Calculations on Zr5Ti7O24 (Pc) with HSE06 yield a theoretical minimum direct energy gap of 4.82 eV.
With HSE06, we obtain for Cu2MgSiTeSe3 (No. 8) a theoretical minimum direct energy gap of 1.79 eV and a theoretical band gap including spin-orbit coupling of 1.70 eV.
Experiment gives BiCuOSe (P4/nmm) a band gap of 0.8 eV (ZrSiCuAs type, indirect). With HSE06, we obtain for BiCuOSe (No. 129) a theoretical minimum direct energy gap of 1.24 eV and a theoretical band gap including spin-orbit coupling of 0.71 eV.
With r2SCAN0, we obtain for Y11RuF36 (P1) a theoretical minimum direct energy gap of 6.58 eV, a mass per unit volume of 5.43 g/cm^3 and a decomposition energy ΔEd (compound minus competing phases) of 41 meV per atom.
With HSE06, we obtain for K3NdAs2S8 (No. 15) (remark: 4f levels left out) a theoretical minimum direct energy gap of 2.90 eV and a theoretical band gap including spin-orbit coupling of 2.75 eV.
Calculations on CdPdTeO6 (No. 163) with HSE06 yield a theoretical minimum direct energy gap of 3.38 eV.
With HSEsol, we obtain for Hg3ZnTe4 (No. 121) a theoretical minimum direct energy gap of 0.43 eV, a theoretical band gap including spin-orbit coupling of 0.13 eV, a mass per unit volume of 7.56 g/cm^3 and a decomposition energy ΔEd (compound minus competing phases) of 4 meV per atom.
Calculations on double perovskite CaMnTi2O6 (No. 105) with r2SCAN+U yield a theoretical minimum direct energy gap of 1.99 eV.
With HSE06, we obtain for La3AlSe6 (Cmc21) a theoretical minimum direct energy gap of 2.62 eV, a theoretical band gap including spin-orbit coupling of 2.59 eV, a mass per unit volume of 5.16 g/cm^3 and a decomposition energy ΔEd (compound minus competing phases) of 4 meV per atom.
With HSE06, we obtain for AgZnInTe3 (No. 122) a theoretical minimum direct energy gap of 1.27 eV.
As measured, CuAlSe2 (I-42d) has a band gap of 2.67 eV (chalcopyrite, 298 K). Calculations on chalcopyrite CuAlSe2 with HSE06 yield a theoretical minimum direct energy gap of 2.28 eV.
With HSE06, we obtain for BiInO4 (No. 13) a theoretical minimum direct energy gap of 1.28 eV, a mass per unit volume of 8.30 g/cm^3 and a decomposition energy ΔEd (compound minus competing phases) of 59 meV per atom.
Calculations on cation-ordered orthorhombic ZnTiN2 with HSE06 yield a theoretical minimum direct energy gap of 4.05 eV, a mass per unit volume of 4.89 g/cm^3 and a decomposition energy ΔEd (compound minus competing phases) of -30 meV per atom.
Calculations on CaSmAlO4 (No. 107) with HSE06 (remark: 4f levels left out) yield a theoretical minimum direct energy gap of 5.37 eV and a theoretical band gap including spin-orbit coupling of 4.82 eV.
With HSE06, we obtain for Li3FeCr2O6 (No. 12) a theoretical minimum direct energy gap of 2.69 eV.
With HSE06, we obtain for SnTaNbO6 (No. 9) a theoretical minimum direct energy gap of 2.65 eV and a theoretical band gap including spin-orbit coupling of 2.64 eV.